DFT results

- tetragonal Rh2Pt9Au (P4/mmm): DFT (LDA) density of states within about 0.4 eV of the Fermi energy 1.539 states/eV per atom
- monoclinic InGa3P2As2 (Cm): DFT-r2SCAN volume 22.8 A^3/atom
- trigonal MgCdSTe (P3m1), Sb substitutional on Te (site 1 of 3), 1 out of 12: DFT (LDA) (remark: doubtful: the moment doesn't fit the electron count, so bands are partly filled on this k-mesh) net spin magnetisation per cell 0.511 Bohr magnetons, largest atomic spin magnetic moment 0.103 Bohr magnetons
- (001) tetragonal Rh5Ni4 surface (I4/mmm), 7.3 Å thick: DFT-HSE06 (remark: doubtful: it includes the strain energy of another functional's geometry) surface formation energy 1.99 J/m2
- trigonal HfSnS4 (P-3m1), Al substitutional on Sn, 25% Al doping: r²SCAN+rVV10 (remark: doubtful: the moment doesn't fit the electron count, so bands are partly filled on this k-mesh) calculated largest spacing between adjacent energy levels near the Fermi level 0.245 eV, calculated HOMO-LUMO gap 0.000 eV
- tetragonal Sr2Zn7Al (P-4m2), neutral Al self-interstitial, 30-atom supercell, referenced to the pure elements: r²SCAN+rVV10 E_f 1.07 eV
- (110) tetragonal Mg4HfAg5 surface (P4/mmm), 9.0 Å thick: DFT-PBEsol calculated band gap 0.00 eV
- orthorhombic Ag2GeSeTe2 (Cmc21): PET-OMAD-S (machine-learned potential) volume 28.4 A^3/atom
- LiSrP (P-6m2), (11-20) surface, 6.4 Å film: r²SCAN+D4+SOC surface formation energy 1.05 J/m2
- (11-20) trigonal Pb2SnSSe2 surface (P-3m1), 4.2 Å thick: SG4 electron affinity χ 3.11 eV
- orthorhombic Ti3Co2RuSi3 (Amm2): SCAN (remark: doubtful: it includes the strain energy of another functional's geometry) ΔH_mix relative to TiCoSi (P-62m) and TiRuSi (P-62m) 6.609 meV per atom
- Mn5Si3-type Zr5Si3 (P63/mcm), Cd substitutional on Zr (15-fold site), 1 out of 20: DFT-PBEsol density of states within about 0.4 eV of the Fermi energy 0.537 states/eV per atom